Calculated properties

[ωB97X-D3(BJ)] gaseous Zr(NH2)3(NMe2)⁻, doublet, anion of: triamido(dimethylamido)zirconium (remark: more diffuse functions might bind the anion more; the ion is at best metastable): Hirshfeld charge of the zirconium atom = 0.42 e, Hirshfeld charge of the most electron-rich amido ligand = -0.36 e, most positive Hirshfeld (stockholder) charge on any NH₂ ligand = -0.31 e, Hirshfeld group charge q(NMe₂) = -0.43 e, net Hirshfeld spin population at the Zr site = 0.75, lowest Hirshfeld spin population of any NH2 ligand = 0.03